First-principles data

MgCrB4 [P6/mmm] / DFT-r2SCAN / wavelength at the reflectance minimum 540 nm / reflectance at the dip 42 %
BaRhPdSb2 [P4/nmm] / DFT-r2SCAN / wavelength at the reflectance minimum 450 nm / reflectance at the dip 27 %
Ho4Rh7Ge6 [Im-3m] / DFT-r2SCAN / wavelength at the reflectance minimum 440 nm / reflectance at the dip 44 %
Ti4Ir3Pd [Pmma] / DFT-r2SCAN / wavelength at the reflectance minimum 440 nm / reflectance at the dip 49 %